Computed values

Crystal; Symmetry; Functional; Mean imaginary part of the interband dielectric function from 800 to 2500 nm
ZrRh; Cmcm; DFT-r2SCAN; 36